DFT results

* AgCsI$_2$ (P4/nmm, No. 129): DD-r2SCANH calculated smallest direct gap 4.310 eV